Calculated properties

Y4AlSe2 [I4/mmm, No. 139]
functional: r2SCAN
G: 38 GPa
elastic modulus: 96 GPa

LiNiCoO4 [Imma, No. 74]
functional: r2SCAN
G: 82 GPa
elastic modulus: 212 GPa

cubic dipotassium hexafluoromanganate
functional: r2SCAN+U
G: 12 GPa
elastic modulus: 30 GPa

Pt8Cd [I4/mmm, No. 139]
functional: r2SCAN
G: 72 GPa
elastic modulus: 197 GPa

half-Heusler LiGaSn [F-43m]
functional: r2SCAN
G: 38 GPa
elastic modulus: 91 GPa

Y2MgO [R-3m, No. 166]
functional: r2SCAN
G: 40 GPa
elastic modulus: 100 GPa

AgMgGaTe3 [I-42d, No. 122]
functional: r2SCAN
G: 16 GPa
elastic modulus: 42 GPa

YWB4 [Immm, No. 71]
functional: r2SCAN
G: 199 GPa
elastic modulus: 468 GPa

La2NiRh [Amm2]
functional: r2SCAN
G: 17 GPa
elastic modulus: 47 GPa

RuSi2 [Cmce, No. 64]
functional: r2SCAN+rVV10
G: 125 GPa
elastic modulus: 311 GPa

In4As3Se [Pm-3m, No. 221]
functional: r2SCAN+rVV10
G: 41 GPa
elastic modulus: 104 GPa

Ti2SiN [P63/mmc, No. 194]
functional: PBEsol
G: 121 GPa
elastic modulus: 301 GPa

Sc5Se7 [C2/m, No. 12]
functional: r2SCAN+rVV10
G: 41 GPa
elastic modulus: 104 GPa

BaPt(PO4)2 [C2/m, No. 12]
functional: r2SCAN+rVV10
G: 42 GPa
elastic modulus: 108 GPa

Cr3NiP4 [Pm, No. 6]
functional: r2SCAN
G: 105 GPa
elastic modulus: 239 GPa

Cu2ZnSiTe2Se2 [C2, No. 5]
functional: r2SCAN
G: 29 GPa
elastic modulus: 76 GPa

SrTa2Sb2O9 [Fmm2, No. 42]
functional: r2SCAN
G: 66 GPa
elastic modulus: 161 GPa

delta-tungsten mononitride [P-6m2, No. 187]
functional: r2SCAN
G: 175 GPa
elastic modulus: 459 GPa
measured: WN (phase not stated): Young's modulus = 390 GPa (single crystal)

Cu2CdSn3S8 [P4332, No. 212]
functional: r2SCAN+rVV10
G: 34 GPa
elastic modulus: 91 GPa

ZrCd7Zn8Sn16Sb32 [P-4]
functional: r2SCAN+rVV10
G: 22 GPa
elastic modulus: 56 GPa

yttrium chromate(V) [I41/a, No. 88]
functional: r2SCAN
G: 61 GPa
elastic modulus: 163 GPa

Zn2OSe [I-42d]
functional: r2SCAN
G: 35 GPa
elastic modulus: 95 GPa

MnCoGe [P63mc, No. 186]
functional: r2SCAN
G: 61 GPa
elastic modulus: 158 GPa

B1 hafnium(IV) carbide
functional: r2SCAN+rVV10
G: 198 GPa
elastic modulus: 470 GPa
measured: shear modulus = 179 GPa (rock salt), Young's modulus = 421 GPa (298 K)